We ran PBE+D3(BJ) on a sheet of Bi2Te2Se (R-3m) (1 layer) and found that its mean distance to the nearest neighbour is 3.051 Å, its height between the outermost atoms is 7.274 Å and its lattice constant a is 4.271 Å.
When CsO₃Cl(100) surface (Pmn2₁) (6.6 Å slab) is calculated with GGA-PBE, the electron affinity is 1.13 eV.
When a Feᵢ× center in KFe₂S₃ (Cmcm) (24-atom host supercell, chemical potentials taken from the elemental phases) is calculated with r²SCAN+rVV10 (remark: doubtful: it includes the strain energy of another functional's geometry), the formation energy is 0.74 eV.
We ran GGA-PBE on EuAl4 (I4/mmm) and found that its density of states within about 0.4 eV of the Fermi level is 0.721 states/eV per atom, its spin polarisation near the Fermi level is 52.34 % and its largest spin moment on one atom is 6.544 μB.
When rock-salt HfC (Fm-3m) is calculated with SevenNet-l3i5 (machine-learned potential), the shear modulus (Hill average) is 173.3 GPa, the Young's modulus (Hill average) is 419.6 GPa, the elastic constant C11 is 501.9 GPa, the elastic constant C12 is 111.5 GPa and the elastic constant C44 is 160.1 GPa. In the lab, it shows a shear modulus of 179 GPa (rock salt), a Young's modulus of 460 GPa, a C11 of 500 GPa (B1 NaCl, 298 K), a C12 of 114 GPa (B1 NaCl, 298 K) and a C44 of 180 GPa (B1 NaCl, 298 K).
When the (0001) surface of CaMg2Sb2 (P-3m1) (22.4 Å film) is calculated with HSE06@PBE, the theoretical smallest direct gap is 2.317 eV.
When a Zr_Si× center in ZrSiC₂ (R3m) (28-atom host supercell, chemical potentials taken from the elemental phases) is calculated with SevenNet-l3i5 (machine-learned potential), the formation energy is -1.13 eV.
When a N_O center (site 3 of 3) in CdMg₄O₅ (I4̄m2) (with 10% nitrogen) is calculated with GGA-PBEsol, the net spin moment of the cell is 1.002 μB and the largest spin moment on one atom is 0.510 μB.
When PdAu(101̄0) surface (R3̄m) (4.1 Å slab) is calculated with SevenNet-0 (machine-learned potential), the surface energy is 1.17 J/m².
We ran optB88-vdW on a 2D sheet of FeOCl-type HfNCl (2 layers thick) and found that its hole mass (harmonic mean over directions) is 0.418 m_e.
When BaZnF₄(110) surface (Cmc2₁) (8.0 Å slab) is calculated with PBE0@PBE, the electron affinity is 0.85 eV.
When Ni₅Te₈ (P3̄m1) is calculated with GGA-PBEsol (remark: doubtful: it includes the strain energy of another functional's geometry), the formation energy is -0.05 eV per atom.